Calculated properties

Within r²SCAN, Cd3Mg4O7 (space group Imm2) is found to have a directional harmonic mean hole mass ⟨1/m_h*⟩⁻¹ of 1.504 m_e. In2GaAlO6 (space group P-6m2) (biaxial ε_∥ = -2.25%, (0001) plane) was studied in GGA-PBE (remark: doubtful), where its directional harmonic mean hole mass ⟨1/m_h*⟩⁻¹ equals 2.304 m_e. Na4HgAs2 (space group R-3m) was studied in mBJ, where its directional harmonic mean hole mass ⟨1/m_h*⟩⁻¹ equals 0.961 m_e. Li2TaAsO6 (space group R3) was studied in r²SCAN, where its directional harmonic mean hole mass ⟨1/m_h*⟩⁻¹ equals 2.194 m_e. barium indium niobate (space group P4/mmm) was studied in vdW-DF2, where its directional harmonic mean hole mass ⟨1/m_h*⟩⁻¹ equals 0.671 m_e. Within mBJ, Cu2ScGaO4 (space group P-3m1) (remark: doubtful) is found to have a directional harmonic mean hole mass ⟨1/m_h*⟩⁻¹ of 2.305 m_e. CoHfO3 (space group R-3) was studied in GGA-PBE (remark: doubtful: the gap is so narrow that the bands may be inverted), where its directional harmonic mean hole mass ⟨1/m_h*⟩⁻¹ equals 5.721 m_e. Within GGA-PBEsol, corundum-type Mg4Ta2O9 (space group P-3c1) (-1.2% biaxial strain in the (11-20) plane) (remark: doubtful) is found to have a directional harmonic mean hole mass ⟨1/m_h*⟩⁻¹ of 1.256 m_e. SnHfO3 (space group R-3) (biaxially strained by +3% in the (0001) plane, cell otherwise fixed) was studied in rev-vdW-DF2, where its directional harmonic mean hole mass ⟨1/m_h*⟩⁻¹ equals 0.645 m_e, its E_strain equals 18.92 meV atom⁻¹ and its ⟨σ_∥⟩ (tension positive) equals 5.817 GPa. calcium carbonate (space group Pnma) (biaxial ε_∥ = +0.8%, (001) plane) was studied in PBE+D3 (remark: doubtful), where its directional harmonic mean hole mass ⟨1/m_h*⟩⁻¹ equals 2.696 m_e. Ca2PbSnO6 (space group I4/m) (at 6 GPa) was studied in PBE+D3 (remark: doubtful), where its directional harmonic mean hole mass ⟨1/m_h*⟩⁻¹ equals 1.566 m_e. Within r²SCAN, KSrHfBiO6 (space group F-43m) (biaxial ε_∥ = +1.5%, (001) plane) (remark: doubtful) is found to have a directional harmonic mean hole mass ⟨1/m_h*⟩⁻¹ of 1.357 m_e.